compound & symmetry & system & method & remark & result & expt. \\
\hline
Ta$_{2}$HfSiC$_{4}$ & P3m1, #156 & - & DFT-HSE06 & - & electronic density of states near the Fermi level (within about 0.2 eV) 0.420 states/eV per atom; arithmetic mean of the Voigt and Reuss shear moduli 68.10 GPa; Hill-averaged Young's modulus 183.0 GPa; elastic tensor component C$_{11}$ 308.4 GPa; elastic tensor component C$_{12}$ 149.3 GPa; elastic tensor component C$_{13}$ 143.8 GPa & - \\
D019 Mn$_{3}$Ge & - & - & MACE-MPA-0 (machine-learned potential) & - & cell volume per atom 12 Å3/atom & - \\
Ni$_{2}$CoNb$_{3}$Si$_{3}$ & P3m1, #156 & - & SevenNet-0 (machine-learned potential) & - & lowest zone-centre optic mode frequency (negative when imaginary) 35.57 1/cm & - \\
Pb$_{4}$ZnS$_{3}$Se$_{2}$ & I4/mmm, #139 & - & PET-OMAD-S (machine-learned potential) & - & lowest zone-centre optic mode frequency (negative when imaginary) -144.7 1/cm & - \\
hexagonal tungstic oxide & P6/mmm, #191 & +1% biaxial strain in the (11-20) plane & DFT (LDA) & - & computed lowest direct bandgap 1.210 eV & unstrained WO3 (P21/c): smallest direct gap = 3.5 eV (direct optical gap, photoelectrochemical) \\
InCd$_{2}$SbO$_{6}$ & R3, #146 & +2.25% uniaxial strain along [0001], other dimensions held & sX-LDA & - & computed band gap E$_{g}$ 2.1 eV & - \\
BiNiZr$_{2}$P & P6$_{3}$/mmc, #194 & - & DFT-PBEsol & - & formation energy from the elements -0.9 eV/atom & - \\
Al$_{3}$MnNiPtZr$_{3}$ & P$\bar{6}$, #174 & - & HISS & - & computed band gap E$_{g}$ 0.0 eV & - \\
C6H9N3Se2 & P21 & - & rVV10 & doubtful & CBM effective mass 1.64 m0 & - \\
YLiO$_{2}$ & P4/nmm, #129 & - & rev-vdW-DF2 & - & elastic tensor component C$_{33}$ 236.0 GPa; elastic tensor component C$_{44}$ 5.57 GPa; median optical transition energy 8.461 eV; Hill-averaged Poisson ratio 0.376 & - \\
USbAsO6 & - & sheet & DFT-r2SCAN & doubtful & CBM depth below vacuum 4.2 eV & - \\
BaCaSb & P4/nmm & - & DFT-PBEsol & - & incompressibility 30 GPa & - \\